Simulation summary

compound, symmetry, case, functional, remark, result
non-crystalline In-Zn oxide of metal composition In:Zn = 1:1, -, "In atom (with a share of the trapped electrons; neighbours O at 2.18, 2.21, 2.24 and 2.34 Å; nearest metal Zn at 2.72 Å; 3.32 Å from the defect) at interstitial H (charge -1; as a hydroxyl; nearest metals Zn at 2.5 Å, Zn at 2.6 Å, Zn at 2.7 Å, In at 2.9 Å and Zn at 3.2 Å)", LAK ΔSCF on r²SCAN geometries, "not checked against measurements; a learned potential made the glass; it may ionize in a larger cell; metals trap two of the electrons, and in HSE06 such forms are almost never as stable as charge +1; without the cell's charged background, about 0.2 eV higher per unit of positive charge", core-level In 3d binding-energy shift (relative to its element's mean in the defect-free film) -0.53 eV
hydroxylated (001)-oriented monoclinic ZrO2 surface with 7.5 × 10¹⁴ bridging OH/cm², -, "band of the bend of OH bonded to two Zr (the highest in wavenumber of 4 such; one mode per cell) at the reacting site after the step O-H* + HfCl4 → O-HfCl3* + HCl, slab model with a cell area of 1.1 nm²", rev-vdW-DF2, such values missed their lab check in r2SCAN+rVV10; the product may have lower forms, harmonic wavenumber 1121 cm-1
AuAl2, Fm-3m, "interstitial Ar, under 1 bar of Ar, if no compound forms", PBEsol on rescaled r²SCAN geometries, not checked against measurements, log10 of the solubility in Ar atoms per host atom (100 °C) -85.0; log10 of the solubility in Ar atoms per host atom (400 °C) -50.2; log10 of the solubility in Ar atoms per host atom (800 °C) -34.1
one iron atom on free-standing monolayer 1H-MoSe2 with a vacancy of one molybdenum and three of its selenium neighbours (cut from the upper face), -, -, RPBE on r²SCAN+rVV10 geometries, not checked against measurements; leaving the opening costs more, barrier to pass through the sheet from where it lands (from above) 0.23 eV; barrier to pass through the sheet from where it lands (from below) 0.22 eV
uncovered (10-10) surface of hexagonal wurtzite-type ZnO, -, "ordered monolayer of the alcohol C8H18O (R-OH → RO* + H*, R = octyl, H* on a surface anion)", BEEF-vdW on rev-vdW-DF2 geometries, "this kind of calculation missed its lab check; at one density or more, protons moved, so the layer isn't quite the equation's product", "packing density with the lowest energy per molecule (out of 2.98, 3.98 and 4.47) 3.98 molecules/nm²"
"clean (2×1)-reconstructed Si0.5Ge0.5(001) under −2.0% epitaxial strain, matched to Si", -, "reaction BH3(g) → BH2* + H* (dissociative adsorption; BH2 goes to the Ge atom and H to the Si atom) at the two atoms of one dimer (bare Si and bare Ge), 2.36 nm² simulation cell", r²SCAN+rVV10, one random arrangement of the alloy, zero-point correction to the activation barrier (from the adsorbed state) -0.05 eV; zero-point correction to the transition-state energy (relative to the separated reactants) 0.05 eV; zero-point correction to the adsorption energy before reaction 0.10 eV
β-phase Si3N4 (0001) surface with areal densities of 6.0 NH2/nm² and 6.0 NH/nm², -, "band of the bend of NH bonded to Hf and N (mixed with the twist of NH2 bonded to Hf and N; one mode per cell) at the reacting site after the step N-HfCl3* + N2H4 → N-HfCl2(NHNH2)* + HCl (earlier: HfCl4 binds at N-H and loses Cl as HCl), slab model with a cell area of 1.5 nm²", rev-vdW-DF2, not checked against measurements; the product may have lower forms, "infrared intensity (per cell, field normal to the surface) 1.8 km/mol"
silicon native-oxide cluster Si(OSiH3)(SiH3)2-H: hydrolytic Si-H cleavage by water assisted by NH3 in aqueous solution, -, "associative pathway, 3 additional explicit waters, etchant concentration 1 mol/L", ωB97M-V/C-PCM//B3LYP-D4, this method missed its lab check, "Gibbs energy barrier at 25 °C (largest rise from the reactants or any minimum reached first) 72.8 kJ/mol; log10 of the Eyring rate per bond in s⁻¹ (25 °C, 1 mol/L of etchant) 0.0"